C2/m CuAl(001) on Fm-3m MgO(100) was studied in r2SCAN+rVV10 (remark: this method failed a lab check: work of separation), where its work of separation W<sub>sep</sub> equals 0.879 J/m².

Within r2SCAN, PbMg<sub>2</sub>O<sub>4</sub> in P4<sub>1</sub>22 is found to have an enthalpy of formation of -2.1 eV/atom.

rhombohedral Sb(0001)/tetragonal ZnF<sub>2</sub>(100) was studied in r2SCAN+rVV10, where its minimum interfacial distance equals 2.90 Å and its interface dipole equals -0.658 eV.

Within r2SCAN, Ga<sub>4</sub>Ti<sub>5</sub>O<sub>16</sub> in C2/m is found to have a calculated band gap of 2.6 eV.